Simulation summary

Formula  Space group  Case  observed  Functional  Remark  Static permittivity
Zn3Cd2S4Se  I-4m2  -  -  PBEsol  doubtful  9.9
tetragonal scheelite BiVO4  I41/a  -1% uniaxial strain along [001]  unstrained BiVO4 (C2/c): static permittivity = 68 (ceramic, microwave frequency)  r2SCAN  -  68.4